Compound & Symmetry & System & Functional & Remark & DOS within ~0.4 eV of E$_F$ [states/eV per atom] \\
\hline
trigonal Ba$_3$TaTi$_2$O$_9$ & No. 164 & substitutional nitrogen impurity at the oxygen site (next to 2 Ti), 1 out of 18 & DFT-PBE & doubtful & 0.142 \\